Calculated properties

rev-vdW-DF2 gives Bi2In2Te5 (P-3m1, trigonal) a net magnetization of 0.0 μB per atom.
DFT-PBEsol gives Sr3LaO4 (Pm-3m, cubic) a net magnetization of 0.0 μB per atom.
DFT-PBEsol gives Rh2Te (Fm-3m, cubic) a net magnetization of 0.0 μB per atom.
LAK gives Ti2FeNiSb2 (I-42d, tetragonal) a net magnetization of 0.0 μB per atom.